First-principles data

r2SCAN molecular dynamics gives one impact of a neutral 25 eV Ar atom on rearranged form of amorphous Si3N4 with NH2 and NH (incident along the normal, aimed at a point 0.1 Å from the middle of the widest gap between the top atoms, on a line that passes 1.87 Å from H 2.1 Å below the top and 0.54 Å from N 3.1 Å below the top, slab at 0 K) (remark: not checked against measurements; one trajectory, not a mean; a learned potential made the glass) an exit angle of the reflected Ar (from the normal) of 33 degrees and a scattering angle of the reflected Ar (from its incident direction) of 147 degrees.

r2SCAN ΔSCF gives an In atom (with a share of the trapped electrons; neighbours O at 2.04, 2.18 and 2.31 Å; nearest metal In at 2.71 Å; 3.06 Å from the defect) at interstitial H (charge -1; as a hydroxyl; nearest metals Zn at 2.2 Å, In at 2.6 Å, Zn at 2.9 Å, In at 3.1 Å and In at 3.1 Å) in amorphous oxide of In and Zn in the atomic ratio 2:1 (remark: not checked against measurements; a learned potential made the glass; the structure isn't a minimum in HSE06; it may ionize in a larger cell; metals trap two of the electrons, and in HSE06 such forms are almost never as stable as charge +1; includes a lasting rearrangement of the glass; without the cell's charged background, about 0.2 eV higher per unit of positive charge) a core-level In 3d binding-energy shift (relative to its element's mean in the defect-free film) of -0.11 eV.

HSE06-D3//r2SCAN+rVV10 gives SF6 adsorbed on bare amorphous InGaZnO4 (coverage 0.86 per nm², intact) (remark: not checked against measurements; one small patch, and a learned potential made the glass) an adsorption energy (negative if bound) of -0.39 eV.

ωB97M-V/SMD//B3LYP-D4 with no outer waters gives [Co(C₃H₄N₂)(H₂O)₅]³⁺ in aqueous solution (octahedral, quintet, ligand bound by 1 ring N, protonated at ring N; ligand, in any protonation state: imidazole) (remark: a ligand is largely a radical, so the oxidation state is only formal; a species may have a lower form) a Wiberg bond order from Co to the ligand's ring N of 0.17 and a Wiberg bond order from Co to water of 0.16.

rev-vdW-DF2 predicts that an ordered monolayer of the phosphonic acid C8H19O3P (R-PO(OH)2 → RPO3H* + H*, R = octyl, H* on a surface anion) on bare rutile TiO2(110) (2-molecule cell, 5.23 molecules/nm²) (remark: this kind of calculation missed its lab check; sensitive to the slab's thickness; such changes were mostly too negative; not every molecule is bonded to the surface; protons moved, so the layer isn't quite the equation's product) has a change in work function on coating (the step in the vacuum level, with no band bending) of -1.15 eV.

RPBE//rev-vdW-DF2 gives the reaction Ru(CH2CHCH2)2(cod)(g) + 14 NH3(g) → Ru(s) + 14 HCN(g) + 25 H2(g) (cod: 1,5-cyclooctadiene) (remark: this method missed its lab check, putting depositions too far uphill) an electronic reaction energy of 27.69 eV, a reaction free energy with each gas at 1 bar (200 °C) of 6.26 eV, a reaction free energy with each gas at 1 bar (300 °C) of 3.00 eV and a reaction free energy with each gas at 1 bar (400 °C) of -0.33 eV.

rev-vdW-DF2//r2SCAN+rVV10 gives the reaction Hf(NMe2)4 → C8H23HfN4* + H* (by C-H scission; Hf(NMe2)4 = tetrakis(dimethylamido)hafnium) at a full inhibitor layer of butyl(dimethylamino)dimethylsilane (bound by SiMe2(nBu)(NMe2) → SiC8H20N* + ½ H2; 2.0 per nm²) on clean (110) facet of W (in-plane cell area 1.48 nm²) (remark: not checked against measurements; the inhibitors move aside, over an unknown barrier) a reaction energy (from the separated reactants to the adsorbed products) of 0.28 eV.

harmonic transition-state theory on optB88-vdW//rev-vdW-DF2 gives the step in which adsorbed AlH(CH₃)₂ and adsorbed RhF₆ react to give adsorbed AlH(CH₃)₂F and adsorbed RhF₅ on Al/Rh-terminated RhAl(110) (remark: the same calculation in rev-vdW-DF2 missed its lab check on barriers; a bond is so stretched that an adsorbate may be little more than its pieces; only an estimate, as no saddle converged) a log10 of the forward rate constant in s⁻¹ (200 °C, per site at unit coverages) of 10.6, a log10 of the forward rate constant in s⁻¹ (300 °C, per site at unit coverages) of 10.8 and a log10 of the forward rate constant in s⁻¹ (400 °C, per site at unit coverages) of 10.9.

CCSD(T)//PBE0-D3(BJ) gives the gas-phase reaction MgCl(NH2) → MgCl + NH2 (remark: not checked against measurements) a bond dissociation enthalpy at 298 K of 347.6 kJ/mol.

vdW-DF2 gives acetylacetone (enol) adsorbed on TiN(111), with a full layer of O in the places of the next N (coverage 1.08 per nm², reacted: split into C5H7O2 (on Ti) and H (on O), 1 O-H bond opened) (remark: not checked against measurements; an idealized termination; other products may be lower) a reactive adsorption energy from the gas (negative if exothermic) of -2.09 eV.

r2SCAN + T-matrix and Boltzmann transport gives Na on C's site in 3C-SiC [F-43m] (charge +3, Na relaxed off the site, no free-carrier scattering, 1e20 defects/cm³) (remark: this method missed its lab check on dopants that give free carriers; the defect's scattering is probably a little low; rough, as an atom is too loosely held to be harmonic) a lattice thermal conductivity at 300 K (free paths limited by boundaries to 20 nm) of 27.6 W/(m K), a lattice thermal conductivity at 300 K (free paths limited by boundaries to 100 nm) of 57.4 W/(m K) and a lattice thermal conductivity at 300 K (free paths limited by boundaries to 1000 nm) of 91.4 W/(m K).

PBE0-D3(BJ)//ωB97X-D3(BJ) predicts that the gas-phase dissociation HfPh(OMe)3 → HfPh(OMe)2 + OCH3 (remark: not checked against measurements) has a bond dissociation energy at 0 K of 5.14 eV.

r2SCAN on r2SCAN+rVV10 geometries gives a C atom (bonded to 3 H and C; one of 4 alike) of gaseous bis(1-dimethylamino-2-methyl-2-propoxo)nickel (Ni(dmamp)2) (isolated-molecule calculation) a Bader charge of C (ground state) of 0.02 e and a Bader charge of C (with the core hole, counting its charge) of -1.09 e.

LDA gives Pca2_1 Hf₀.₅Zr₀.₅O₂:(Ga,Sc) with 3.12% Ga and 3.12% Sc on the cation sublattice and 1.56% charge-compensating V_O on the O sublattice (zero stress, one Hf₁₅Zr₁₅GaScO₆₃ special quasirandom structure (SQS)) (remark: not checked against measurements) a lattice constant a of 5.184 Å, a lattice constant b of 4.991 Å and a lattice constant c of 5.017 Å.

HSE gives interstitial O in non-crystalline In-Zn oxide of metal ratio In:Zn = 1:3 (at a site where it rests at charge 0 as a peroxide ion, with O bonded to Zn at 2.08 Å, In at 2.27 Å, and O bonded to Zn at 2.02 Å, Zn at 2.02 Å, Zn at 2.05 Å, Fermi level at the conduction band minimum, against ½O2) (remark: a learned potential made the glass; not checked against measurements, and a related check on crystals missed; one site in one model) a formation energy (charge 0) of 1.01 eV.

LAK on r2SCAN geometries predicts that an O atom (bonded to 1 In and 3 Zn at 1.97 to 2.15 Å) in amorphous In-Ga-Zn oxide (In:Ga:Zn = 1:1:4) (defect-free, quenched sample 2) (remark: such values missed their lab check; a learned potential made the glass) has a quadrupole coupling C_Q of ¹⁷O of 2.20 MHz.

ωB97M-V/C-PCM//B3LYP-D4 gives the aqueous cleavage of the Si-Si bond of Si(OSiH3)(SiH3)2-SiH3 (a cluster model of silicon under its native oxide) by OH⁻ (3 further explicit waters, etchant at 1 mol/L, associative path) (remark: this method missed its lab check; the change with temperature is unreliable; rough, as its top isn't a saddle) a log10 of the Eyring rate per bond in s⁻¹ (80 °C, 1 mol/L of etchant) of 5.3.

rev-vdW-DF2 gives the reaction Rh(cyclo[CH2CH2CHCHCH2CHCHCH])(Cp)* → Rh(Cp)* + cyclo[CH2CH2CHCHCH2CHCHCH]* on Rh(111) (remark: this method puts whole depositions too far uphill; a bond is so stretched that an adsorbate may be little more than its pieces) a reaction energy (each species adsorbed separately) of -0.26 eV.

transition-state theory on optB88-vdW//r2SCAN+rVV10 gives (tert-butyl)(dimethylamino)dimethylsilane adsorbed on a-SiO₂ (4.1 OH/nm²) (1.45 nm² surface unit cell, gas-phase pressure of 10 Pa) (remark: not checked against measurements; one patch of a glass that a learned potential made; the slab has a lower form) a log10 of the equilibrium fractional coverage by the intact molecule, ignoring reactions (250 °C) of -3.7.

rev-vdW-DF2 gives O_ad on free-standing ML SnO (remark: one charge is never the lowest in HSE06 (negative U); such values missed their lab check) a transition level above valence band (0/-1) of 2.21 eV, a transition level below conduction band (0/-1) of 0.83 eV, a transition level relative to the vacuum level (0/-1) of -3.37 eV, a transition level above valence band (-1/-2) of 1.93 eV, a transition level below conduction band (-1/-2) of 1.12 eV and a transition level relative to the vacuum level (-1/-2) of -3.66 eV.

r2SCAN-D4//ωB97X-D3(BJ) gives gaseous XeF4 (name: xenon tetrafluoride) (remark: not checked against measurements) a vertical ionization energy of 12.35 eV, an adiabatic ionization energy of 12.20 eV, a vertical electron affinity of 1.33 eV, an adiabatic electron affinity of 3.37 eV and an anion vertical detachment energy of 4.57 eV.

RPBE on r2SCAN geometries gives 1/2[11̄0](111) slip in Ir₃Ta [Pm3̄m] (d = 2.25 Å between the atomic planes on either side of the cut) (remark: not checked against measurements) a unstable stacking fault energy (relaxed only along the normal) of 1654 mJ/m² and a fault energy after the whole slip (relaxed only along the normal) of 800 mJ/m².

ωB97M-V//ωB97X-D3(BJ) predicts that the gas-phase dissociation SiMeBr3⁺ → SiMeBr2 + Br⁺ (remark: not checked against measurements) has a dissociation energy at 0 K of 5.64 eV.

r²SCAN predicts that oxygen vacancy (V_O) in amorphous indium gallium zinc oxide with In:Ga:Zn = 3:1:2 (168-atom supercell, sample 2) (remark: a learned potential made the glass; not checked against measurements; the RPA puts such levels lower in energy) has a transition level below conduction band (+2/0, between each charge's most stable site) of -0.59 eV.

harmonic transition-state theory on optB88-vdW//rev-vdW-DF2 predicts that the reaction TiI4* + Al* → TiI3* + AlI* on Al-terminated γ-TiAl(110) (remark: the same calculation in rev-vdW-DF2 missed its lab check on barriers; DFT didn't follow the whole path) has a log10 of the backward rate constant in s⁻¹ (300 °C, per site at unit coverages) of -6.6.

r²SCAN gives In solute at the CSL-matched Cu(111)‖Ru(0001) interface (A = 0.72 nm² per solute, coincidence lattice of 13:12 surface meshes, azimuthal rotation 16.1°, Ru strained by -2.7% and -2.7%) (remark: not checked against measurements; an idealized interface, with no sites tried inside the Ru) a segregation energy from a substitutional site in bulk Cu (negative if bound) (most stable site) of -0.28 eV.

HSE predicts that a-InGaZnO (In:Ga:Zn = 2:1:1) with one O atom replaced by N (O site with d(O–Ga) = 1.87 Å and d(O–In) = 2.10, 2.25 Å in the defect-free cell) (remark: a learned potential made the glass; not checked against measurements, and a related check on crystals missed; one site in one model) has a transition level above valence band (+1/-1) of 1.76 eV.

r2SCAN+rVV10 predicts that pseudomorphic Mo on 1L-MoS₂ has a lower principal misfit strain (positive if stretched) (against its own bcc (110)) of 0.9 %, a higher principal misfit strain (positive if stretched) (against its own bcc (110)) of 23.6 % and a biaxial misfit strain (positive if stretched) (against fcc (111) at the same volume per atom) of 13.3 %.

HISS gives a Ge dangling bond (backed by three Ge) near the interface of SiO2 on Ge(001) (0.7 Å into the Ge from interface 1, total charge +1, reaction: Ge-H + H on an anion → bare Ge + H2) (remark: one path at one site in one model; not checked against measurements) a reverse barrier of 0.38 eV.

HSE06 on r2SCAN geometries gives an H atom (neighbours In at 1.86 Å (which has 5 O), In at 2.12 Å (5 O); nearest O at 2.44 and 2.62 Å) at interstitial H (charge -1; as H on metal; nearest metals In at 1.9 Å, In at 2.1 Å, In at 3.0 Å, Zn at 3.3 Å and Ga at 3.6 Å) in amorphous In-Ga-Zn oxide (In:Ga:Zn = 4:2:3) (remark: such values missed their lab check, which had only other elements; a learned potential made the glass; usually not the lowest form at this charge) a quadrupole coupling C_Q of ²H of 0.034 MHz and a field-gradient asymmetry η of 0.85.

DD-PBE0 on HSE06 geometries predicts that Cu on Hf's site in monoclinic HfO2 [P21/c] (charge +1, spin 1, about C1 symmetry) (remark: a lower, rearranged state exists; the ground state is unsure) has a net spin on all the Cu atoms of 0.01 electrons, a net spin on all the Hf atoms of -0.05 electrons and a net spin on all the O atoms of 2.04 electrons.

r2SCAN+rVV10 predicts that TiO₂:Mg,F (α-PbO₂ structure, 1 Mg_Ti and 2 F_O per cell of 16 f.u.) (relaxed to zero stress, lowest-energy configuration sampled) (remark: this method missed its lab check; these methods wrongly put other TiO2 phases below rutile; the α-PbO2-type cell's phonons weren't tested) has an energy relative to the rutile phase of -17.8 meV per formula unit.